First-principles data

Crystal, Space group, System, Functional, Ionization energy [eV], measured
HfZr3S8, R-3m, "sheet, 2 layers", HSE12, 7.25, -
Ba2SeTe, "Pmmn, orthorhombic", "(010) surface, 13.5-Å-thick slab", PBEsol, 4.20, -
CuSbS2, "C2/c, monoclinic", "(110) surface, 14.7-Å-thick slab", SOGGA, 4.57, CuSbS2 (Pnma): ionisation energy = 4.98 eV (XPS)
SrAuP, "P63/mmc, hexagonal", "(11-20) surface, 6.5-Å-thick slab", HSE06, 4.15, -